First-principles data

compound  case  functional  remark  result
(H3Si)3N adsorbed on pristine GaN(10-10)  adsorbed as the whole molecule, 1.01 per square nanometre  HSE06-D3//r2SCAN+rVV10  not checked against measurements; at best metastable, as a reacted form is lower in r2SCAN+rVV10  adsorption energy (negative if bound) -1.39 eV
Mo(CO)6 on the clean wurtzite ZnO(10-10) surface  adsorbed as the whole molecule, 0.75 per square nanometre  ωB97M-V//r2SCAN+rVV10  not checked against measurements  adsorption energy (negative if bound) -1.43 eV
NH3 on Cl-precovered Ir(111) (7.8 Cl/nm²)  1.03 nm² of surface per periodic cell  RPBE//rev-vdW-DF2  the same calculation in rev-vdW-DF2 missed its lab check on clean surfaces; the layer rearranges into a higher form than its reference, and a lower one may exist; the search may have missed a lower arrangement of the layer  adsorption energy (negative if bound) -0.85 eV; change in adsorption energy from the clean surface (positive if weaker) -0.11 eV
CH3 adsorbed on Si-terminated tetragonal MoSi2(112) precovered with 4.0 PF3 per nm²  1.24 nm² cell  r2SCAN+rVV10//rev-vdW-DF2  the same calculation in rev-vdW-DF2 missed its lab check on clean surfaces; the surface itself rearranges; the layer rearranges into a lower form than its reference; an adsorbed state may be short-lived; the layer has a lower arrangement that the search missed; the search may have missed a lower arrangement of the layer  adsorption energy (negative if bound) -2.88 eV
TaCl5(ads) on clean Ti(0001)  adsorbed as the whole molecule, 0.84 per square nanometre  rev-vdW-DF2  the same calculation in r2SCAN+rVV10 missed its lab check; the program warned about an electronic state; at best metastable, as a reacted form is lower in r2SCAN+rVV10  adsorption energy (negative if bound) -6.03 eV
HCOOH adsorbed on Mo(110) already carrying 1.7 (CH3)3CN adsorbates per square nanometre  1.75 nm² of surface per periodic cell  optB88-vdW//rev-vdW-DF2  the same calculation in rev-vdW-DF2 missed its lab check on clean surfaces  adsorption energy (negative if bound) -1.78 eV
SiH2Cl2 adsorbed on AlN(10-10), with one F on each top Al and one H on each top N  adsorbed as the whole molecule, 1.08 per square nanometre  HSE06-D3//r2SCAN+rVV10  not checked against measurements; at best metastable, as a reacted form is lower in r2SCAN+rVV10  adsorption energy (negative if bound) -0.56 eV
SiHCl3* on Si-terminated tetragonal WSi2(112) with O* preadsorbed at 12.9 nm⁻²  1.24 nm² of surface per periodic cell  rev-vdW-DF2  this method missed its lab check on clean surfaces; the surface itself rearranges; may include a further rebuilding of the surface  adsorption energy (negative if bound) -0.51 eV; change in adsorption energy from the clean surface (positive if weaker) -0.11 eV
CH3CH(CH3)NCHCH3 on the Al-terminated (100) surface of NiAl  -  RPBE//rev-vdW-DF2  the same calculation in rev-vdW-DF2 missed its lab check  adsorption energy (negative if bound) -1.11 eV; formation energy (against CH4(g), NH3(g) and H2(g)) 4.12 eV
RuO4 adsorbed at a hydroxylated β-Ga2O3(010) surface with 5.8 singly coordinated and 5.8 bridging OH per nm²  adsorbed as the whole molecule, 0.73 per square nanometre  ωB97M-V//r2SCAN+rVV10  not checked against measurements  adsorption energy (negative if bound) -0.62 eV
hexafluorobutadiene adsorbed on amorphous HfO2 with 6.7 F per nm²  adsorbed as the whole molecule, 0.84 per square nanometre  rev-vdW-DF2//r2SCAN+rVV10  not checked against measurements; one small patch, and a learned potential made the glass; the surface is metastable, as it has a lower form  adsorption energy (negative if bound) -0.64 eV
SiCl4 on Rh(100)  -  optB88-vdW//rev-vdW-DF2  the same calculation in rev-vdW-DF2 missed its lab check  adsorption energy (negative if bound) -0.71 eV; formation energy (against HCl(g), SiH4(g) and H2(g)) -3.97 eV